DFT results

hexagonal niobium disilicide [P6_222], solute W atoms, chemical-potential range limited by precipitation of the pure elements or by vacancies forming spontaneously, without other compounds as competing phases; PBEsol on r2SCAN geometries (remark: the same calculation in r2SCAN missed its lab check); activation energy for Nb-vacancy-mediated diffusion at equilibrium under Nb-rich conditions, referenced to the most stable site 9.06 eV; equilibrium E_a for Nb-vacancy-assisted diffusion from the ground-state site, Si-rich 7.08 eV
NbN [P-6m2], dissolved Pd, rich limits set by the pure elements or spontaneous vacancies, ignoring other compounds; PBEsol on r2SCAN geometries (remark: the same calculation in r2SCAN missed its lab check); activation energy for Nb-vacancy-mediated diffusion at equilibrium under Nb-rich conditions, referenced to the most stable site 5.85 eV; equilibrium E_a for Nb-vacancy-assisted diffusion from the ground-state site, N-rich 3.19 eV
trigonal niobium subnitride [P-31m], solute Hf atoms, chemical-potential range limited by precipitation of the pure elements or by vacancies forming spontaneously, without other compounds as competing phases; r2SCAN meta-GGA (remark: this method missed its lab check); activation energy for Nb-vacancy-mediated diffusion at equilibrium under Nb-rich conditions, referenced to the most stable site 6.06 eV; equilibrium E_a for Nb-vacancy-assisted diffusion from the ground-state site, N-rich 4.48 eV
tetragonal Nb4N3 [I4/mmm], solute Y atoms, chemical-potential range limited by precipitation of the pure elements or by vacancies forming spontaneously, without other compounds as competing phases; PBEsol on r2SCAN geometries (remark: the same calculation in r2SCAN missed its lab check); activation energy for Nb-vacancy-mediated diffusion at equilibrium under Nb-rich conditions, referenced to the most stable site 6.06 eV; equilibrium E_a for Nb-vacancy-assisted diffusion from the ground-state site, N-rich 4.02 eV